Formula & Case & Functional & Remark & Shortest cell edge in the pseudocubic setting [angstrom] & Intermediate axis length of the pseudocubic unit cell [angstrom] & Longest pseudocubic lattice parameter [angstrom] \\
\hline
tetragonal (P42/nmc) Hf0.5Zr0.5O2 with La on 6.25% of the cation sites and H on 3.12% of the anion sites & stress-free, one quasi-random Hf15Zr15La2O62H2 cell & r2SCAN+rVV10 & not checked against measurements & 5.096 & 5.118 & 5.209 \\
monoclinic (P21/c) ZrO2 with Mg on 6.25% of the cation sites and Nb on 12.5% of the cation sites & stress-free, one quasi-random Zr26Nb4Mg2O64 cell & DFT-PBEsol & not checked against measurements & 5.096 & 5.184 & 5.270 \\
orthorhombic antipolar HfO$_{2}$ (space group No. 61, Pbca) containing barium on 6.25% of its cation sites and charge-balancing oxygen vacancies on 3.12% of its O sites & ε$_{xx}$ = ε$_{yy}$ = +2% referred to the polar phase's (111) plane, this phase's own lowest-energy orientation, one SQS realization, Hf$_{30}$Ba$_{2}$O$_{62}$ & DFT-PBEsol & not checked against measurements & 5.036 & 5.151 & 5.310 \\
antipolar orthorhombic (Pbca) Hf0.5Zr0.5O2 with La on 3.12% of the cation sites, Gd on 3.12% of the cation sites and compensating vacancies on 1.56% of the O sites & stress-free, one quasi-random Hf15Zr15LaGdO63 cell & DFT-PBEsol & not checked against measurements & 5.027 & 5.095 & 5.255 \\
La-substituted polar orthorhombic ZrO$_{2}$ with La on 6.25% of cation sites and 1.56% of the O sites vacant to compensate it & ε$_{xx}$ = ε$_{yy}$ = +2% referred to the polar phase's (111) plane, this phase's own lowest-energy orientation, one SQS realization, Zr$_{30}$La$_{2}$O$_{63}$ & DFT (r2SCAN) & not checked against measurements & 5.142 & 5.173 & 5.361 \\
antipolar orthorhombic (Pbca) HfO2 with Ti on 12.5% of the cation sites & clamped to the polar phase's (001) plane at -2% biaxial strain, in its own lowest orientation, one quasi-random Hf28Ti4O64 cell & DFT-PBEsol & not checked against measurements & 4.878 & 5.104 & 5.188 \\
Zn-W co-doped Pbcn Hf$_{0.5}$Zr$_{0.5}$O$_{2}$ (3.12 cat.% Zn, 3.12 cat.% W) & 0 GPa, Hf$_{15}$Zr$_{15}$ZnWO$_{64}$ quasirandom supercell, single configuration & DFT-PBEsol & not checked against measurements & 4.932 & 5.190 & 5.690 \\
antipolar orthorhombic (Pbca) HfO$_{2}$ co-doped with 9.38 cat.% Y and 9.38 cat.% P & 0 GPa, Hf$_{26}$Y$_{3}$P$_{3}$O$_{64}$ quasirandom supercell, single configuration & r2SCAN+rVV10 & not checked against measurements & 5.055 & 5.108 & 5.231 \\
charge-compensated Sc-doped tetragonal ZrO$_{2}$ (P42/nmc) with Sc on 12.5% of cation sites and vacancies on 3.12% of O sites & ε$_{xx}$ = ε$_{yy}$ = 0% referred to the polar phase's (111) plane, this phase's own lowest-energy orientation, one SQS realization, Zr$_{28}$Sc$_{4}$O$_{62}$ & DFT-PBEsol & not checked against measurements & 5.065 & 5.068 & 5.148 \\
monoclinic (P21/c) ZrO2 with Ba on 3.12% of the cation sites and W on 3.12% of the cation sites & stress-free, one quasi-random Zr30BaWO64 cell & r2SCAN+rVV10 & not checked against measurements & 5.145 & 5.252 & 5.275 \\
antipolar Pbca phase of ZrO$_{2}$ with 3.12% cation-site Al and 1.56% anion-site Cl substitution & 0 GPa, Zr$_{31}$AlO$_{63}$Cl quasirandom supercell, single configuration & DFT (r2SCAN) & not checked against measurements & 5.044 & 5.106 & 5.282 \\
nonpolar orthorhombic Pbcn polymorph of Hf$_{0.5}$Zr$_{0.5}$O$_{2}$ in which Al occupies 6.25% of the metal positions and Cl occupies 3.12% of the anion positions & 0 GPa, Hf$_{15}$Zr$_{15}$Al$_{2}$O$_{62}$Cl$_{2}$ quasirandom supercell, single configuration & DFT (r2SCAN) & not checked against measurements & 4.970 & 5.203 & 5.692 \\